DFT results

Calculations on Ti₂CdAu (space group P2₁/m) (m/n superlattice, m = 2, n = 2) with MACE-MPA-0 (machine-learned potential) yield an E_f of -0.21 eV/atom.